Computed values

Within HSE, Pb4Sn3S7 [Imm2] (-4.5% uniaxial strain along [100]) is found to have a calculated energy band gap of 0.0 eV.